Q: What does ωB97X-V give for the product complex of the gas-phase ligand exchange NiH(tmeda)Cl + AlH3 → NiH2(tmeda) + AlH2Cl (triplet; tmeda: tetramethylethylenediamine)?
A: The Ni-Al distance (additional bond between the two reactants) is 2.45 Å, the Ni-Al Mayer bond order (additional bond between the two reactants) is 0.36, the Ni-H distance (additional bond between the two reactants) is 1.79 Å, the Ni-H Mayer bond order (additional bond between the two reactants) is 0.29, the total Hirshfeld charge on the first reactant's atoms is 0.09 e and the net spin population on the first reactant's atoms is 1.85.